DFT results

r2SCAN+rVV10 gives CrCo2 (space group #63) (+1% biaxial strain in the (001) plane) a volume of 10.4 Å³/atom.